First-principles data

gas-phase dissociative electron attachment e⁻ + ZnH(OMe) → Zn(OMe) + H⁻ | CCSD(T)//ωB97X-D3(BJ) (remark: not checked against measurements) | thermochemical threshold at 0 K: 2.75 eV
gas-phase dissociative ionization e⁻ + GaMe(nBu) → GaMe⁺ + nBu + 2 e⁻ | ωB97M-V//ωB97X-D3(BJ) (remark: not checked against measurements) | thermochemical threshold at 0 K: 9.01 eV
gas-phase dissociative electron attachment e⁻ + AlCpCl → AlCl⁻ + Cp | PBE0-D3(BJ)//ωB97X-D3(BJ) (remark: not checked against measurements) | thermochemical threshold at 0 K: 1.47 eV
gas-phase dissociative ionization e⁻ + MnMe(CO) → Mn(CO) + CH3⁺ + 2 e⁻ | r2SCAN-D4//ωB97X-D3(BJ) (remark: not checked against measurements; a structure keeps a stray imaginary mode; a ligand is only loosely held, with no true bond) | thermochemical threshold at 0 K: 12.98 eV
gas-phase dissociative electron attachment e⁻ + Ru(EtCp)Me(CO)2 → Ru(EtCp)Me(CO)⁻ + CO | ωB97M-V//ωB97X-D3(BJ) (remark: not checked against measurements) | thermochemical threshold at 0 K: 0.66 eV
RhO⁺ + OH⁻ channel in the electron-impact ion-pair dissociation of gas-phase RhO(OH) | CCSD(T)//ωB97X-D3(BJ) (remark: not checked against measurements; some of this molecule's thresholds have a large triples correction) | thermochemical threshold at 0 K: 10.10 eV
gas-phase DEA with rearrangement of the fragment anion (e⁻ + Ge(OAc)2 → Ge(OAc)⁻ + OAc) | B2GP-PLYP-D3(BJ)//ωB97X-D3(BJ) (remark: not checked against measurements) | thermochemical threshold at 0 K: 3.45 eV
gas-phase ion-pair formation e⁻ + Ni(CNMe) → Ni⁺ + CNMe⁻ (as loosely held pieces) + e⁻, CNMe: methyl isocyanide | CCSD(T)//ωB97X-D3(BJ) (remark: not checked against measurements; some of this molecule's thresholds have a large triples correction) | thermochemical threshold at 0 K: 9.75 eV
gas-phase reaction e + Rh(NO) → Rh⁺ + NO + 2e | B2GP-PLYP-D3(BJ)//ωB97X-D3(BJ) (remark: not checked against measurements; an atom's spin-orbit lowering may be too small) | thermochemical threshold at 0 K: 10.69 eV
electron-impact fragmentation of GeH2F gas into the cation GeHF⁺ and the atomic anion H⁻ | B2GP-PLYP-D3(BJ)//ωB97X-D3(BJ) (remark: not checked against measurements) | thermochemical threshold at 0 K: 10.98 eV
gas-phase electron-impact dissociative ionization e + CrOF3 → CrOF2⁺ + F + 2e | CCSD(T)//ωB97X-D3(BJ) (remark: not checked against measurements; some of this molecule's thresholds have a large triples correction; spin-contaminated) | thermochemical threshold at 0 K: 14.86 eV
dissociative electron attachment to gas-phase NbO(OH)3 producing NbO(OH)2⁻ and OH | ωB97M-V//ωB97X-D3(BJ) (remark: not checked against measurements) | thermochemical threshold at 0 K: 4.10 eV